DFT results

HISS run on CaYPt2, (110) thin film, about 10 Å thick (on the ordered crystal's own axes) finished: electronic DOS in a window of about ±0.2 eV centered on the Fermi energy = 0.384 states/eV per atom
DFT-PBEsol run on MgZnS2 (I-42d, no. 122), (110) surface, 9.8 Å film finished: ionization potential (IP) = 6.23 eV
DFT-PBEsol run on Al3In2NAs3Sb (Cm, no. 8) finished: formation enthalpy = -0.24 eV/atom
DFT-r2SCAN run on Mg2TaPd9 (P4/mmm), neutral Pd vacancy (site 1 of 4), 24-atom cell finished: mean radial displacement of the defect's first coordination shell (positive outward) = -0.059 Å, maximum host-atom displacement = 0.093 Å
DFT-r2SCAN run on lithium niobite (R3m, no. 160), (11-20) surface, 10.1 Å film finished: EA = 2.61 eV
DFT-HSE06 run on sodium tin bromide (Cmc2_1, no. 36), nanosheet, 1 layer finished: calculated bandgap = 3.08 eV
DFT-r2SCAN run on ScRu4Sn6 (I-42m, no. 121), (001) surface, 14.6 Å film finished: WF = 4.74 eV
DFT-HSE06 run on germanium nitride, (0001) thin film, about 8 Å thick finished: calculated lowest direct bandgap = 1.974 eV
DFT-HSE06 run on YScCu (P4/nmm, no. 129), (100) surface, 11.1 Å film (remark: doubtful: it includes the strain energy of another functional's geometry) finished: surface energy σ = 1.22 J m-2
DFT-r2SCAN run on Pd6NiCu (P4/mmm, no. 123) finished: lattice parameter a = 3.843 Å, unit-cell edge length c = 7.629 Å
HSE12 run on TlCdCrCl6 (P312, no. 149), (11-20) surface, 6.5 Å film finished: calculated bandgap = 3.43 eV
DFT-HSE06 run on Cd3Zn2S5, (100) film, about 8 Å thick ({110} on the underlying cubic axes), with Te for the outermost S finished: calculated lowest direct bandgap = 2.025 eV